DFT results

LDA predicts that Al₂As₂Cs₂S (space group C2/m) has a formation energy of -0.9 eV/atom.
r2SCAN gives AsLuO₆Sr₂ (space group Fm3̄m) a formation energy of -2.9 eV/atom.
r²SCAN+rVV10 predicts that ordered Ga₀.₂₅In₀.₇₅As₀.₅P₀.₂₅Sb₀.₂₅ (space group Pm) (remark: doubtful: it includes the strain energy of another functional's geometry) has a formation energy of -0.3 eV/atom.
r²SCAN+D4 predicts that KLaTe₂ (space group R3̄m) has a formation energy of -1.8 eV/atom.
MACE-MPA-0 (machine-learned potential) gives Ga₂LaMn₂ (space group I4/mmm) (remark: not the ground state) a formation energy of -0.3 eV/atom.
PET-MAD-S 1.6 (machine-learned potential) predicts that HNaSn (space group P2₁/m) has a formation energy of -0.1 eV/atom.
PBEsol+D3 gives BeCdP₄Pb₂ (space group I4̄) (remark: doubtful: it includes the strain energy of another functional's geometry) a formation energy of 0.0 eV/atom.
optB86b-vdW gives As₂CoLaNi (space group I4̄m2) a formation energy of -0.8 eV/atom.
PBEsol predicts that GeMoP (space group P4/nmm) has a formation energy of -0.2 eV/atom.
MS2 predicts that Be₅Sc (space group P6/mmm) has a formation energy of -0.2 eV/atom.
SOGGA gives CHf₃N₃Ti (space group Pm3̄m) a formation energy of -1.7 eV/atom.
HSE06 predicts that ordered AgGaTe₀.₅S₁.₅ (space group C2) has a formation energy of -0.6 eV/atom.
r²SCAN+rVV10 gives RuTiW₂ (space group Immm) a formation energy of -0.2 eV/atom.
SevenNet-0+D3(BJ) (machine-learned potential) predicts that IrSeSn (space group P2₁/c) has a formation energy of -0.5 eV/atom.
r2SCAN predicts that AgAsLi₂S₄ (space group I4̄2m) has a formation energy of -0.7 eV/atom.
PBEsol gives Cd₃Hg₃S₄Te₂ (space group P3m1) a formation energy of -0.3 eV/atom.
LAK predicts that CGe₃PbSi₂Sn (space group Cm) (remark: doubtful: it includes the strain energy of another functional's geometry) has a formation energy of 0.4 eV/atom.
MACE-MPA-0 (machine-learned potential) predicts that Ag₂NiSi (space group P6₃/mmc) has a formation energy of 0.0 eV/atom.
HSE06 predicts that Rb2HgSe (space group Fm-3m) has a formation energy of -0.8 eV/atom.
LDA predicts that Ba₂O₃Sr (space group Immm) has a formation energy of -2.9 eV/atom.
OFR2 gives Ta5Zn (space group P-62m) a formation energy of 0.2 eV/atom.
HSE06 predicts that ordered Mg₀.₅Hg₀.₅Se (space group I4̄2d) has a formation energy of -0.9 eV/atom.
BEEF-vdW gives AlGdPdZn₂ (space group Imm2) a formation energy of -0.5 eV/atom.
PBEsol gives YZrAl6 (space group P-6m2) a formation energy of -0.4 eV/atom.